Compound	Functional	Remark	Workfunction of the detached gate metal [eV]
crystalline Ta3MoC4 on amorphous Al2O3 with 7 O/nm² between them	r²SCAN	a learned potential made the glass	5.279